Computed values

Co_W–V_S complex in free-standing monolayer 2H-WS₂ by rev-vdW-DF2 (remark: not checked against measurements) → formation energy when neutral (from hcp Co, bcc W and α-S) 5.03 eV
C on Se's site beside a vacancy of Se across the layer in free-standing monolayer 2H-WSe2 by rev-vdW-DF2 (remark: not checked against measurements) → formation energy when neutral (from graphite and solid Se) 4.48 eV
free-standing 2H-MoS₂ monolayer with Te at the S site by rev-vdW-DF2 (remark: a lower bound, as the guest's own compounds aren't counted; not checked against measurements) → neutral-state formation energy at Mo-rich chemical potentials, with solid tellurium as the Te source -0.22 eV, neutral-state formation energy at S-rich chemical potentials, with solid tellurium as the Te source 1.12 eV
O on S's site in free-standing monolayer 1T-HfS2 by r2SCAN+rVV10 (remark: not checked against measurements) → formation energy for q = 0, chemical potentials from O₂ gas and α-S -2.54 eV
Ta on Mo's site in free-standing monolayer 2H-MoSe2 by rev-vdW-DF2 (remark: a lower bound, as the guest's own compounds aren't counted; not checked against measurements) → neutral dopant formation energy in Mo-rich conditions with bcc Ta as the dopant reference -0.20 eV, neutral dopant formation energy in Se-rich conditions with bcc Ta as the dopant reference -2.05 eV
free-standing 2H-MoTe₂ monolayer with Re at the Mo site by rev-vdW-DF2 (remark: not checked against measurements) → ΔHf(q = 0) vs hcp Re and bcc Mo 1.50 eV
C on B's site beside C on N's site in free-standing monolayer h-BN by HSE06 (remark: a lower bound, as the guest's own compounds aren't counted; not checked against measurements) → E_f(q=0) under B-rich conditions with graphite as the C reference 2.10 eV, E_f(q=0) under N-rich conditions with graphite as the C reference 2.10 eV